Simulation summary

La₂O₆PbSn (R3̄, No. 148), +2% biaxial strain in the (0001) plane by PBEsol → elastic strain energy 10.03 meV atom⁻¹, average in-plane stress (σxx + σyy)/2 (tensile > 0) 5.176 GPa
Cu₂InO₄Sc (P3̄m1, No. 164), +3% biaxial strain in the (0001) plane by LDA → elastic strain energy 14.79 meV atom⁻¹, average in-plane stress (σxx + σyy)/2 (tensile > 0) 5.966 GPa
Al₂GaP₃ (Cc, No. 9), +1.5% biaxial strain in the (001) plane by PBEsol → elastic strain energy 5.158 meV atom⁻¹, average in-plane stress (σxx + σyy)/2 (tensile > 0) 2.718 GPa
Ag₂CaGeO₄ (I4̄2m, No. 121), +2.4% uniaxial strain along [100], other dimensions held by PBEsol → elastic strain energy 2.764 meV atom⁻¹, stress along the uniaxial loading direction (positive for tension) 2.792 GPa